Simulation summary

gas-phase ion-pair formation e⁻ + nPr → C3H6⁺ + H⁻ + e⁻, parent molecule: propyl radical
functional: PBE0-D3(BJ)//ωB97X-D3(BJ)
remark: not checked against measurements
thermochemical threshold Eth(0 K): 10.28 eV

amorphous In-Ga oxide (In:Ga = 1:1), O atom (bonded to 3 In and 1 Ga; 3.41 Å from the defect) at an O vacancy (charge 0; the missing O was bonded to 3 In and 1 Ga; nearest metals Ga at 1.7 Å, In at 2.0 Å, In at 2.5 Å, In at 2.7 Å and In at 3.2 Å)
functional: LAK on r2SCAN geometries
remark: such values missed their lab check; a learned potential made the glass; it may ionize in a larger cell
¹⁷O C_Q: 2.05 MHz

AlN (101̄0) face with all top aluminum sites singly occupied by OH and all top nitrogen sites singly occupied by hydrogen, Cl atom (in ClMoO2; bonded to Mo) of the adsorbed product of the step O-H* + MoO2Cl2 → O-MoO2Cl* + HCl, surface concentration Γ = 1.08 nm⁻²
functional: PBEsol ΔSCF on r2SCAN+rVV10 geometries
remark: not checked against measurements; the surface is metastable, as it has a lower form; the product may have lower forms
Cl 2p3/2 core-level shift with respect to Mo-bound Cl in gaseous MoO₂Cl₂: -2.66 eV

m-ZrO₂(1̄11), clean surface, etch step CH3Cl(g) → CH3 (on 1 O) + Cl (on 1 Zr) (CH3Cl breaking its C-Cl bond), surface area of 1.33 nm² per cell
functional: transition-state theory on RPBE//r2SCAN+rVV10
remark: not checked against measurements
log10 of the rate of passing over the activation barrier in s⁻¹ per available site, gas reactant at 1 Torr, 25 °C: -25.0
log10 of the rate of passing over the activation barrier in s⁻¹ per available site, gas reactant at 1 Torr, 250 °C: -13.5
log10 of the rate of passing over the activation barrier in s⁻¹ per available site, gas reactant at 1 Torr, 600 °C: -7.2

the gas-phase addition WOF4 + SiH4 → WH(SiH3O)F4
functional: ωB97X-D3(BJ)
atomic charge of W in the first reactant from Hirshfeld population analysis: 1.01 e
second reactant's reacting Si–H bond length: 1.48 angstrom
BO_Mayer(Si–H) of the reacting bond in reactant 2: 0.96
Hirshfeld atomic charge q(Si) in the second reactant: 0.29 e

a-HfO₂ with an OH site density of 6.7 sites/nm², reaction Hf(NMe2)4 → HfC8H24N4(H)* (in which the surface's O-H bond parts, with what it took from the surface in brackets; Hf(NMe2)4 = tetrakis(dimethylamido)hafnium) at a full inhibitor layer of butylphosphonic acid (bound by BuPO3H2 + OH* → PC4H10O3* + H2O; 3.3 per nm²), A = 1.19 nm² per cell
functional: ωB97M-V//r2SCAN+rVV10
remark: not checked against measurements; an unconfirmed saddle; one patch of a glass that a learned potential made
transition-state level, with the zero of energy at the separated reactants: 0.39 eV
energy barrier with respect to the adsorbed state: 1.26 eV
shift of the transition-state energy by the inhibitor, inhibited less uninhibited surface, each at its best site: 3.03 eV

alpha-aluminum(III) oxide in R3̄c, rhombohedral, O vacancy paired with Si replacing Al, charge -2, spin 1/2, about C1 symmetry, nucleus: O with 4 Al at 1.87 to 1.94 Å, 3.36 Å from the atom with the most spin
functional: DD-PBE0 on HSE06 geometries
¹⁷O isotropic hyperfine coupling constant: -16.8 MHz
¹⁷O axial hyperfine parameter b with A∥ = a + 2b: -2.10 MHz
net unpaired spin inside the atomic Voronoi polyhedron: 0.019 electrons

undercoordinated Si atom with three O neighbours near the interface in model 4 of SiO₂ on Si(001), at a depth of 3.3 Å in amorphous SiO₂ from interface 1
functional: r²SCAN
remark: one site in one model; its depth differs with its charge; the same calculation in HSE06 missed its lab check
defect level (+1/0) above EV of silicon: 0.47 eV

Pbca-Hf₀.₅Zr₀.₅O₂ (antipolar orthorhombic polymorph), coherent with the (001) plane of the polar phase at 0% biaxial strain, in its own most stable orientation, one SQS supercell (Hf₁₆Zr₁₆O₆₄)
functional: HSE06 on r2SCAN+rVV10 geometries
remark: not checked against measurements
highest occupied state relative to that of the polar Pca2_1 film (anion alignment): -0.13 eV
CBO with respect to the polar Pca21 film, aligned at the anions: -0.16 eV

Mo/N-terminated β-Mo₂N(001) with adsorbed MoO₂(NH₂)Cl₂
functional: rev-vdW-DF2
N–H bond length in the adsorbate: 1.02 angstrom
d_max(Mo-O) within the adsorbate: 1.92 angstrom

TiN (100), bare, reaction [C2H5O]* + Ru(dmbd)(CO)3 → [C2H5O]Ru(dmbd)(CO)2* + CO (Ru(dmbd)(CO)3 = tricarbonyl(2,3-dimethylbutadiene)ruthenium) at a full inhibitor layer of ethanol (bound by EtOH → C2H5O* + ½ H2; 6.7 per nm²), less one molecule per cell,, cell footprint 1.78 nm², gas pressure set to 10 Pa
functional: transition-state theory on r2SCAN+rVV10
remark: not checked against measurements; a higher saddle may lie on the way; an unconfirmed saddle; its electronic state is in doubt; with estimated vibrations
log10 of the net turnover frequency in s⁻¹ at 150 °C, neglecting competing reactions: -27.4
log10 of the net turnover frequency in s⁻¹ at 250 °C, neglecting competing reactions: -22.8
log10 of the net turnover frequency in s⁻¹ at 350 °C, neglecting competing reactions: -19.7

isolated neutral Ar–Fe diatomic system, lowest state identified, negative values mean the iron end is negative
functional: scalar-relativistic r2SCAN
dipole moment μ at an interatomic distance of 1.8 Å: -3.49 D
dipole moment μ at an interatomic distance of 2 Å: -3.31 D
dipole moment μ at an interatomic distance of 2.2 Å: -2.97 D
dipole moment μ at an interatomic distance of 2.4 Å: -2.52 D
dipole moment μ at an interatomic distance of 2.6 Å: -2.04 D
dipole moment μ at an interatomic distance of 2.8 Å: -1.59 D

gaseous Ti(MeCp)Br3, name: tribromo(methylcyclopentadienyl)titanium
functional: binary-encounter-Bethe (BEB) theory on Hartree-Fock orbitals with an ωB97M-V threshold
remark: not checked against measurements; Hartree-Fock's electronic state may differ from DFT's
total electron-impact ionization cross section at 10 eV: 0.255 Å²
total electron-impact ionization cross section at 12 eV: 1.34 Å²
total electron-impact ionization cross section at 15 eV: 4.96 Å²
total electron-impact ionization cross section at 20 eV: 11.2 Å²
total electron-impact ionization cross section at 30 eV: 19.5 Å²
total electron-impact ionization cross section at 50 eV: 26.0 Å²

isolated neutral Ti–Ga diatomic system, zero of energy at infinitely separated atoms, lowest electronic state obtained
functional: scalar-relativistic MP2
remark: not checked against measurements
E_int at R = 0.6 Å: 631.8 eV
E_int at R = 0.7 Å: 368.7 eV
E_int at R = 0.8 Å: 230.0 eV
E_int at R = 0.9 Å: 147.9 eV
E_int at R = 1 Å: 95.38 eV
E_int at R = 1.1 Å: 61.04 eV

isolated neutral Rb–Xe diatomic system, zero of energy at infinitely separated atoms, lowest electronic state obtained
functional: scalar-relativistic PBE0
remark: not checked against measurements
E_int at R = 3.5 Å: 0.142 eV
E_int at R = 3.75 Å: 0.075 eV
E_int at R = 4 Å: 0.040 eV

gaseous Nb(O)H3⁺, doublet, rearranged, cation of: trihydridooxoniobium
functional: ωB97X-D3(BJ)
Nb–O distance: 1.639 angstrom
shortest Nb–H distance: 1.727 angstrom